Calculated properties

Crystal, Space group, Method, Remark, Result, measured
K₂Sr(O₂)₂, "I4̄2d, no. 122", DFT (r2SCAN), -, net moment 0.0 μB/atom, -
NiMnO2(OH), Cmc21, r²SCAN+U, -, density 4.88 g/cm³; energy above competing phases -9 meV/atom, -
Ba3MnGe, P4/nmm, DFT (r2SCAN), -, density 3.99 g/cm³; cohesive energy 2.94 eV/atom; states at Fermi level 0.691 per eV per atom, -
SrNi₃P₃, "Pm3̄n, no. 223", DFT (r2SCAN), -, net moment 0.0 μB/atom, -
orthorhombic Cu₂ZnSiS₄, -, r²SCANh, -, net moment 0.0 μB/atom, -
TlNiCoS₂, "I4̄m2, no. 119", DFT (r2SCAN), -, energy of formation -0.4 eV/atom, -
antifluorite K₂S, -, DFT (r2SCAN), -, energy of formation -1.3 eV/atom, formation enthalpy = -91 kcal/mol (298 K)
Cu2S, P43212, r²SCANh, -, calculated band gap 1.6 eV, "Cu2S (γ): band gap = 1.26 eV (80 K, indirect, converted from CdS, transmission and reflection)"
Sm4MnNi3Si4, Pm, DFT-LDA, 4f moments left out, net moment 0.0 μB/atom, -
LaNiP, "P6̄m2, no. 187", DFT (r2SCAN), -, density 6.60 g/cm³; energy above competing phases 19 meV/atom; cohesive energy 5.25 eV/atom; states at Fermi level 0.44 per eV per atom, -
Cs3EuCl6, P21/c, DFT (PBE), -, net moment 0.6 μB/atom, -
KV₃O₅, "P1̄, no. 2", r²SCAN+U, -, energy of formation -2.4 eV/atom, -